MgIn2Se4 (P-42m), Sb substituting for Se, 1 in 16
functional: r2SCAN
cell spin magnetic moment: 1 μ_B
maximum local spin moment: 0.405 μ_B

K6Fe2O5 (Cm), H substituting for O (site 2 of 3), 1 in 10
functional: r2SCAN
cell spin magnetic moment: 1 μ_B
maximum local spin moment: 3.308 μ_B

Li2Cs3Br5 (No. 8), substitutional S impurity at the Br site (3-fold site), substituted fraction x = 1/15
functional: r2SCAN+D4
cell spin magnetic moment: 1 μ_B
maximum local spin moment: 0.616 μ_B

α-PbO2 (No. 60), substitutional Zn impurity at the Pb site, substituted fraction x = 1/8
functional: LDA (VWN)
remark: doubtful: a missing or small moment may come from starting with too little spin, or none
cell spin magnetic moment: 0.000 μ_B
maximum local spin moment: 0.000 μ_B

fcc Ir (Fm-3m), Er substituting for Ir, 1 in 27
functional: r2SCAN+SOC
remark: doubtful
cell spin magnetic moment: 2.72 μ_B

MnMgC2O6 (No. 148), substitutional S impurity at the O site, substituted fraction x = 1/18
functional: PBEsol
cell spin magnetic moment: 15 μ_B
maximum local spin moment: 4.368 μ_B

Ga3InSe3S, substitutional Zn impurity at the Ga site (next to 1 In, 1 S and 2 Se) in a sheet, substituted fraction x = 1/12
functional: optPBE-vdW
cell spin magnetic moment: 1 μ_B
maximum local spin moment: 0.156 μ_B

Mo2Se3Te (No. 160), neutral Mo-on-Te antisite, supercell of 24 atoms
functional: r2SCAN+rVV10
cell spin magnetic moment: 2 μ_B
maximum local spin moment: 1.839 μ_B

GaAl3P4 (Amm2), neutral Al vacancy (site 2 of 2), 32-atom cell
functional: PBEsol+SOC
remark: doubtful: the moment doesn't fit the electron count, so bands are partly filled on this k-mesh
cell spin magnetic moment: 1.554 μ_B
maximum local spin moment: 0.225 μ_B
maximum absolute site-resolved orbital moment m_orb: 0.001 μ_B

SnSb2Te4 (R-3m), Pt substituting for Sn, 1 in 4
functional: r2SCAN
remark: doubtful: the moment doesn't fit the electron count, so bands are partly filled on this k-mesh
cell spin magnetic moment: 1.105 μ_B
maximum local spin moment: 0.253 μ_B

Cs2La2SSe3 (P3m1), Bi substituting for Se (site 3 of 3), 1 in 12
functional: vdW-DF-cx
cell spin magnetic moment: 1 μ_B
maximum local spin moment: 0.630 μ_B

Sn2Ge3SiN8 (Imm2), Bi substituting for Ge (4-fold site), 1 in 6
functional: r2SCAN
remark: doubtful
cell spin magnetic moment: 0.248 μ_B
maximum local spin moment: 0.055 μ_B

LiBr (No. 216), substitutional Se impurity at the Br site, substituted fraction x = 1/27
functional: r2SCAN+rVV10
cell spin magnetic moment: 1 μ_B
maximum local spin moment: 0.560 μ_B

Ga2AlBP4 (P3m1), neutral P-on-Al antisite, 32-atom cell
functional: PBEsol
remark: doubtful
cell spin magnetic moment: 0.209 μ_B
maximum local spin moment: 0.037 μ_B

SiO2 (No. 9), substitutional Br impurity at the O site (site 2 of 4), substituted fraction x = 1/24
functional: r2SCAN+D3(BJ)-ATM
cell spin magnetic moment: 1 μ_B
maximum local spin moment: 0.139 μ_B

MgRa2F6 (No. 139), neutral F vacancy (2-fold site), supercell of 45 atoms
functional: r2SCAN
cell spin magnetic moment: 1 μ_B
maximum local spin moment: 0.017 μ_B

YNaCs2Cl6 (No. 225), substitutional S impurity at the Cl site, substituted fraction x = 1/24
functional: HISS
cell spin magnetic moment: 1 μ_B
maximum local spin moment: 0.777 μ_B

FeCs4O3 (No. 2), neutral O vacancy (7-fold site), supercell of 32 atoms
functional: r2SCAN
remark: doubtful: the moment doesn't fit the electron count, so bands are partly filled on this k-mesh
cell spin magnetic moment: 14.17 μ_B
maximum local spin moment: 3.256 μ_B

Ge3Zr2TiO9 (No. 143), substitutional B impurity at the Ge site (site 2 of 3), substituted fraction x = 1/9
functional: r2SCAN
cell spin magnetic moment: 1 μ_B
maximum local spin moment: 0.232 μ_B

U3H2O10 (P-1), N substituting for O (site 5 of 5), 1 in 20
functional: PBEsol
cell spin magnetic moment: 1 μ_B
maximum local spin moment: 0.292 μ_B

Ta2ZnO6 (No. 136), substitutional Ni impurity at the Zn site, substituted fraction x = 1/4
functional: TASK
cell spin magnetic moment: 2.001 μ_B
maximum local spin moment: 1.720 μ_B

Al2MgO4 spinel (No. 227), substitutional Bi impurity at the Mg site, substituted fraction x = 1/8
functional: TASK
cell spin magnetic moment: 0.996 μ_B
maximum local spin moment: 0.400 μ_B

SnZrNi2O6 (No. 146), neutral Zr self-interstitial, supercell of 40 atoms
functional: r2SCAN+rVV10
remark: not the ground state
cell spin magnetic moment: 14 μ_B
maximum local spin moment: 1.603 μ_B

HfY2MgO6 (No. 14), substitutional F impurity at the O site (site 3 of 3), substituted fraction x = 1/24
functional: PBEsol
remark: doubtful
cell spin magnetic moment: 0.364 μ_B
maximum local spin moment: 0.053 μ_B

V2CaO5 (No. 59), substitutional N impurity at the O site (next to 1 V), substituted fraction x = 1/20
functional: r2SCAN
remark: not the ground state
cell spin magnetic moment: 7 μ_B
maximum local spin moment: 0.779 μ_B

Mo2STe3 (No. 156), neutral Te vacancy (site 4 of 6), supercell of 36 atoms
functional: CAM-B3LYP
remark: doubtful
cell spin magnetic moment: 0.500 μ_B
maximum local spin moment: 0.163 μ_B

Hf3Sn2S3Se7 (P3m1), neutral S vacancy (site 2 of 3), 45-atom cell
functional: r2SCAN+D3(BJ)
remark: doubtful: the moment doesn't fit the electron count, so bands are partly filled on this k-mesh
cell spin magnetic moment: 1.381 μ_B
maximum local spin moment: 0.224 μ_B

PbTi3O7 (P21/m), V substituting for Ti (site 3 of 3), 1 in 12
functional: r2SCAN
cell spin magnetic moment: 1 μ_B

K2RuBr6 (Fm-3m), neutral K interstitial, 36-atom cell
functional: HSE06
cell spin magnetic moment: 7 μ_B
maximum local spin moment: 1.581 μ_B

Al2Ga3In2Sb7 (No. 44), neutral Al self-interstitial, supercell of 28 atoms
functional: HSE06
remark: doubtful
cell spin magnetic moment: 0.500 μ_B
maximum local spin moment: 0.090 μ_B

Al3B2N5 (No. 160), neutral N vacancy (site 2 of 5), supercell of 40 atoms
functional: PBEsol
remark: doubtful
cell spin magnetic moment: 0.125 μ_B
maximum local spin moment: 0.010 μ_B

Sr4IrO6 (R-3c), Rh substituting for Ir, 1 in 4
functional: r2SCAN+D3(BJ)-ATM
cell spin magnetic moment: 4 μ_B
maximum local spin moment: 0.702 μ_B